| Formula | Symmetry | Theory | Index of refraction at 589 nm for light polarized 12° from the c-axis | 589 nm refractive index along an indicatrix axis inclined at 20° to a | Refractive index along the b axis at 589 nm |
|---|---|---|---|---|---|
| Pb5S2I6 | C2/m | r2SCAN shifted to the HSE06 gap + SOC | 3.12 | 3.18 | 3.36 |